{"compound": "sapphire (Al2O3)", "system": "Ca–Mg complex (Ca_Al–Mg_Al), charge -1, spin 1/2, about C1 symmetry, nucleus: O with 4 Al at 1.86 to 1.98 Å, 4.93 Å from the atom with the most spin", "method": "HSE", "l = 1 component of the spin population in the atom's PAW sphere [electrons]": 0.015}